* TbNiAl2 (space group Cmcm), (0 0 1) surface plane, t_film = 10.3 Å: PET-OMat-S (machine-learned potential) surface energy 1.60 J/m²